Calculated properties

## trigonal Li3Sb2Y (P-3m1)
HSE06 results
density of states within about 0.2 eV of the Fermi energy: 0.022 states/eV per atom

## V6CrRu (Cmmm)
MS2 results
density of states within about 0.2 eV of the Fermi energy: 1.089 states/eV per atom

## monoclinic Fe2NiSe4 (C2/m), biaxially strained by -2.25% in the (001) plane
r²SCAN-L results
density of states within about 0.2 eV of the Fermi energy: 0.570 states/eV per atom
spin polarisation in the vicinity of the Fermi level: 8.77 %
largest local magnetic moment (spin contribution): 2.429 Bohr magnetons

## monoclinic Au4Pd3Ta2 (C2/m)
HISS+SOC results
density of states within about 0.2 eV of the Fermi energy: 0.296 states/eV per atom

## cubic AlAu (P213)
PBEsol results
density of states within about 0.2 eV of the Fermi energy: 0.191 states/eV per atom

## tetragonal La4PSe3 (I4/mmm), biaxially strained by +0.75% in the (001) plane
r2SCAN results
density of states within about 0.2 eV of the Fermi energy: 0.498 states/eV per atom
E_strained − E_unstrained: 1.950 meV atom⁻¹
average in-plane stress (tensile positive): 1.404 GPa

## monoclinic NbPt2S4Te2 (C2/m)
rev-vdW-DF2 results
density of states within about 0.2 eV of the Fermi energy: 0.612 states/eV per atom

## orthorhombic Ag3Mo5 (Cmm2)
PBEsol results
density of states within about 0.2 eV of the Fermi energy: 0.705 states/eV per atom